Computed values

Crystal, Space group, Case, Functional, Remark, PAW-sphere p spin population of the atom [electrons]
alpha-quartz SiO2, P3221, "F on O's site next to Zr on Si's site, charge 0, spin 1/2, about C1 symmetry, nucleus: O with 2 Si at 1.62 Å, 3.36 Å from the atom with the most spin", HSE06, this charge is never the stable one, 0.020
monoclinic HfO2, P21/c, "Ca on Hf's site next to W on Hf's site, charge +1, spin 1/2, about C1 symmetry, nucleus: O with 2 Hf at 2.09 to 2.22 Å and 1 Ca at 2.27 Å, with the most spin", HSE06, this charge is never the stable one, 0.667
rutile germanium dioxide, -, "Au atom occupying a Ge lattice site (AuGe), charge -1, spin 1, about D2h symmetry, nucleus: O with 2 Ge at 1.81 Å and 1 Au at 2.07 Å, 2.07 Å from the atom with the most spin, mean of 2 alike", HSE06, -, 0.098
wurtzite GaN, P63mc, "Cr on Ga's site, charge -1, spin 2, about C3v symmetry, nucleus: N with 3 Ga at 1.92 Å and 1 Cr at 2.02 Å, 2.02 Å from the atom with the most spin", HSE06, -, -0.018
beta-gallium oxide, -, "defect pair of a Fe atom occupying a Ga lattice site and the H interstitial (Fe_Ga–H_i), charge 0, spin 2, on the Ga site with 6 O at a mean 2.00 Å, about C1 symmetry, nucleus: O with 1 H at 0.99 Å, 2 Ga at 1.90 to 2.07 Å and 1 Fe at 2.30 Å, 2.3 Å from the atom with the most spin", HSE06, -, 0.014
monoclinic ZrO2, P21/c, "Ni on Zr's site, charge -1, spin 1/2, about C1 symmetry, nucleus: O with 2 Zr at 2.01 to 2.09 Å and 1 Ni at 2.18 Å, 2.18 Å from the atom with the most spin", HSE06, -, 0.054
ordered Hf0.5Zr0.5O2, "Pc, no. 7", "defect pair of a F atom occupying an O lattice site and a Sr atom occupying a Hf lattice site (FO–SrHf), polar orthorhombic phase, Hf and Zr in alternate (001) planes, charge 0, spin 1/2, on the O site with 2 Hf and 1 Zr at a mean 2.11 Å, about C1 symmetry, nucleus: O with 1 Hf at 2.01 Å, 1 Zr at 2.14 Å, 1 O at 2.26 Å and 1 Sr at 2.52 Å, 2.26 Å from the atom with the most spin", HSE06, this charge is never the stable one; the defect's images may have set the spin's place, 0.391
theta-alumina, -, "defect pair of a vacant Al site and the H interstitial (Vac_Al–H_i), charge +1, spin 3/2, on the Al site with 4 O at a mean 1.77 Å, about Cs symmetry, nucleus: O with 3 Al at 1.80 to 1.94 Å, 4.76 Å from the atom with the most spin, mean of 2 alike", HSE06, -, 0.403